Calculated properties

With DFT (r2SCAN), we obtain for Na<sub>2</sub>MnSe<sub>2</sub>S in C2/m, monoclinic a mean Bader basin volume (Na) of 9.3 Å³, a mean Bader basin volume (Mn) of 10.2 Å³, a mean Bader basin volume (Se) of 32.9 Å³ and a mean Bader basin volume (S) of 30.0 Å³.
Calculations on BiIn3S6 in P21/m with r²SCAN+rVV10 yield a field gradient Vzz (Bi) of -16.6 ×10²¹ V/m², a field gradient's asymmetry (Bi) of 0.09, a quadrupole coupling size (Bi) of 169 MHz and a highest NQR line (Bi) of 28.2 MHz.
With DFT (r2SCAN), we obtain for KUBS<sub>4</sub> in P2<sub>1</sub>/m, monoclinic a mean Bader charge (K) of 0.85 e, a mean Bader charge (U) of 2.14 e, a mean Bader charge (B) of 1.57 e and a mean Bader charge (S) of -1.14 e.
Calculations on Mg<sub>3</sub>PN in R-3c, rhombohedral with r²SCAN shifted to the HSE06 gap yield a calculated onset above band gap of 0.13 eV, an onset of direct absorption at 10 per μm of 3.22 eV, a direct absorption at 589 nm of 0.00 per μm and an efficiency of an ideal solar cell 0.5 μm thick by direct absorption of 12.0 %.
With DFT (r2SCAN), we obtain for Ni<sub>5</sub>CuGe<sub>2</sub> in Pbam, orthorhombic a states at the Fermi level per eV per atom of its element (Ni 3d) of 0.47, a states at the Fermi level per eV per atom of its element (Cu 3d) of 0.14, a states at the Fermi level per eV per atom of its element (Ge 4s) of 0.011 and a states at the Fermi level per eV per atom of its element (Ge 4p) of 0.32.
With DFT (r2SCAN), we obtain for TaCoCuAl in F-43m, cubic a mean Bader charge (Ta) of 1.02 e, a mean Bader charge (Co) of -1.60 e, a mean Bader charge (Cu) of -0.96 e and a mean Bader charge (Al) of 1.54 e.
With DFT (r2SCAN), we obtain for Fe<sub>3</sub>GaAl<sub>2</sub> in Pmmm, orthorhombic an elastic constant (C11) of 281 GPa, an elastic constant (C12) of 95.1 GPa, an elastic constant (C13) of 54.9 GPa, an elastic constant (C22) of 188 GPa, an elastic constant (C23) of 95.7 GPa and an elastic constant (C33) of 281 GPa.
Calculations on LaRu<sub>2</sub>Sn<sub>2</sub> in I4/mmm, tetragonal with DFT (r2SCAN) yield an interband ε2 (3 eV) of 9.2 and an interband ε2 (5 eV) of 6.7.